First-principles data

yttrium molybdenum boride (YMoB<sub>4</sub>) (space group Pbam, No. 55), temperature: 193, mass of: B, mass: 92.0 by Boltzmann equation in r2SCAN, with B's mass set to 92 => orientation-averaged phonon thermal conductivity at 193 K from the Boltzmann transport equation using r²SCAN and a modified mass for one element 22.59 W m-1 K-1, lattice thermal conductivity along the most conductive direction at 193 K (BTE, r2SCAN, atomic mass of one element changed) 24.52 W m-1 K-1, r2SCAN BTE phonon thermal conductivity κ<sub>ph</sub> in the direction of poorest heat conduction at 193 K, with one element assigned a different mass 20.43 W m-1 K-1, ratio of maximum to minimum directional lattice thermal conductivity at 193 K from the Boltzmann transport equation with r2SCAN and an altered atomic mass for one element 1.20, isotopically pure average lattice thermal conductivity at 193 K (r2SCAN, BTE, one element's mass changed) 29.75 W m-1 K-1, average frequency-normalised phonon broadening at 193 K from Boltzmann transport in r2SCAN with a modified mass for one element 0.11 %